{"formula": "PtAl3", "sg": "P21/m", "xc": "r2SCAN", "450 nm reflectance [%]": 59, "550 nm reflectance [%]": 57, "633 nm reflectance [%]": 61, "650 nm reflectance [%]": 61}
{"formula": "Zr-Rh compound Zr₅Rh", "sg": "P4/mmm, no. 123", "xc": "r2SCAN", "450 nm reflectance [%]": 53, "550 nm reflectance [%]": 60, "633 nm reflectance [%]": 59, "650 nm reflectance [%]": 59}
{"formula": "Mg-Au-Al compound MgAu₄Al", "sg": "C2/m, no. 12", "xc": "r2SCAN", "450 nm reflectance [%]": 57, "550 nm reflectance [%]": 63, "633 nm reflectance [%]": 74, "650 nm reflectance [%]": 76}
{"formula": "strontium platinum germanide SrPt₂Ge", "sg": "Pnma, no. 62", "xc": "r2SCAN", "450 nm reflectance [%]": 49, "550 nm reflectance [%]": 49, "633 nm reflectance [%]": 46, "650 nm reflectance [%]": 46}
{"formula": "ScZrTi", "sg": "P-6m2", "xc": "r2SCAN", "450 nm reflectance [%]": 54, "550 nm reflectance [%]": 57, "633 nm reflectance [%]": 59, "650 nm reflectance [%]": 58}
{"formula": "Zr-Ir-Pt compound Zr₂IrPt", "sg": "Pmc2₁, no. 26", "xc": "r2SCAN", "450 nm reflectance [%]": 51, "550 nm reflectance [%]": 50, "633 nm reflectance [%]": 48, "650 nm reflectance [%]": 47}
{"formula": "Ba-Mg-Au-Ga compound Ba₃Mg₂Au₄Ga₂", "sg": "P3̄m1, no. 164", "xc": "r2SCAN", "450 nm reflectance [%]": 69, "550 nm reflectance [%]": 66, "633 nm reflectance [%]": 62, "650 nm reflectance [%]": 62}
{"formula": "Nb-Pt-Au compound NbPtAu", "sg": "Cmcm, no. 63", "xc": "r2SCAN", "450 nm reflectance [%]": 53, "550 nm reflectance [%]": 60, "633 nm reflectance [%]": 63, "650 nm reflectance [%]": 63}
{"formula": "La-Pt-Au compound La₂PtAu", "sg": "Pmc2₁, no. 26", "xc": "r2SCAN", "450 nm reflectance [%]": 40, "550 nm reflectance [%]": 43, "633 nm reflectance [%]": 51, "650 nm reflectance [%]": 53}
{"formula": "gold gallium tin antimonide Au₇GaSn₂Sb₂", "sg": "I4/mmm, no. 139", "xc": "r2SCAN", "450 nm reflectance [%]": 65, "550 nm reflectance [%]": 70, "633 nm reflectance [%]": 73, "650 nm reflectance [%]": 73}
{"formula": "Ca-Ag-Zn compound CaAg₂Zn₃", "sg": "P6/mmm, no. 191", "xc": "r2SCAN", "450 nm reflectance [%]": 56, "550 nm reflectance [%]": 74, "633 nm reflectance [%]": 77, "650 nm reflectance [%]": 78}
{"formula": "Sr2AuZn4Sn3", "sg": "P-4m2", "xc": "r2SCAN", "450 nm reflectance [%]": 56, "550 nm reflectance [%]": 55, "633 nm reflectance [%]": 52, "650 nm reflectance [%]": 50}
{"formula": "C14 TbOs₂", "xc": "r2SCAN", "450 nm reflectance [%]": 58, "550 nm reflectance [%]": 62, "633 nm reflectance [%]": 64, "650 nm reflectance [%]": 63}
{"formula": "Sr-Pd-Ga compound Sr₂Pd₄Ga₃", "sg": "Cmce, no. 64", "xc": "r2SCAN", "450 nm reflectance [%]": 45, "550 nm reflectance [%]": 57, "633 nm reflectance [%]": 59, "650 nm reflectance [%]": 59}
{"formula": "BaGaSn", "sg": "P-6m2", "xc": "r2SCAN", "450 nm reflectance [%]": 37, "550 nm reflectance [%]": 46, "633 nm reflectance [%]": 46, "650 nm reflectance [%]": 44}
{"formula": "Ni₈SbAs₂", "sg": "C2/m, no. 12", "xc": "r2SCAN", "450 nm reflectance [%]": 45, "550 nm reflectance [%]": 54, "633 nm reflectance [%]": 57, "650 nm reflectance [%]": 58}
{"formula": "AmOCl", "sg": "P4/nmm", "xc": "r2SCAN", "450 nm reflectance [%]": 15, "550 nm reflectance [%]": 13, "633 nm reflectance [%]": 12, "650 nm reflectance [%]": 12}
{"formula": "yttrium indium selenide Y₂InSe", "sg": "Cmcm, no. 63", "xc": "r2SCAN+rVV10", "450 nm reflectance [%]": 31, "550 nm reflectance [%]": 39, "633 nm reflectance [%]": 43, "650 nm reflectance [%]": 43}
{"formula": "La-Ni-Bi compound La₃Ni₃Bi", "sg": "P6₃/m, no. 176", "xc": "r2SCAN", "450 nm reflectance [%]": 49, "550 nm reflectance [%]": 51, "633 nm reflectance [%]": 51, "650 nm reflectance [%]": 51}
{"formula": "Sr-Pd-Ag compound Sr₈Pd₃Ag₂", "sg": "Cmmm, no. 65", "xc": "r2SCAN", "450 nm reflectance [%]": 49, "550 nm reflectance [%]": 59, "633 nm reflectance [%]": 63, "650 nm reflectance [%]": 63}
{"formula": "Ru-In-Sn compound Ru₄InSn₆", "sg": "I4̄2m, no. 121", "xc": "r2SCAN", "450 nm reflectance [%]": 46, "550 nm reflectance [%]": 45, "633 nm reflectance [%]": 44, "650 nm reflectance [%]": 44}
{"formula": "barium palladium silicide BaPdSi₄", "sg": "C2/m, no. 12", "xc": "r2SCAN", "450 nm reflectance [%]": 52, "550 nm reflectance [%]": 51, "633 nm reflectance [%]": 52, "650 nm reflectance [%]": 52}
{"formula": "Sc-Pd-Ag compound Sc₆Pd₅Ag", "sg": "Immm, no. 71", "xc": "r2SCAN", "450 nm reflectance [%]": 22, "550 nm reflectance [%]": 39, "633 nm reflectance [%]": 59, "650 nm reflectance [%]": 61}
{"formula": "CaPd5Sn3", "sg": "Cmcm", "xc": "r2SCAN", "450 nm reflectance [%]": 53, "550 nm reflectance [%]": 60, "633 nm reflectance [%]": 63, "650 nm reflectance [%]": 63}